{"formula": "amorphous InGaZnO4 quenched at 270 K/ps", "case": "O atom (bonded to 1 In and 2 Ga; 3.65 Å from the defect) at interstitial H (charge -1; as H on metal; nearest metals In at 1.8 Å, In at 1.9 Å, In at 2.6 Å, Zn at 3.2 Å and In at 3.6 Å)", "xc": "r2SCAN meta-GGA", "remark": "not checked against measurements; a learned potential made the glass; usually not the lowest form at this charge; without the cell's charged background, about 0.2 eV higher per unit of positive charge; with the core hole its sign may differ", "initial-state ΔBE(O 1s) vs. the O mean in the defect-free film [eV]": -0.03, "defect-induced initial-state shift in the O 1s binding energy of the same atom [eV]": -0.01}